According to ωB97M-V/SMD//B3LYP-D4 with no outer waters, [Zn(CH<sub>2</sub>N<sub>5</sub>)<sub>2</sub>(OH)(H<sub>2</sub>O)]⁻ in aqueous solution (distorted tetrahedral, singlet, ligand bound by 2 ring N; ligand, in any protonation state: 5-aminotetrazolate) has a lowest Wiberg bond order from Zn to the ligand's ring N of 0.18, a highest Wiberg bond order from Zn to the ligand's ring N of 0.20, a Wiberg bond order from Zn to hydroxide of 0.25 and a Wiberg bond order from Zn to water of 0.09.